Within r²SCAN, an interface-adjacent O vacancy for o-Hf0.5Zr0.5O2(100) on a-SiO2 (1.8 Å into the amorphous SiO2 from interface 1, total charge 0, reaction: Si-Si + a free H atom → Si• + H-Si, or a bridge of H) (remark: one path at one site in one model; an end point may not be fully relaxed; may include a change elsewhere in the stack; more than one step, with one saddle converged; not checked against measurements) is found to have an energy of the transition state relative to the neutral site alone and a free H atom of -0.01 eV.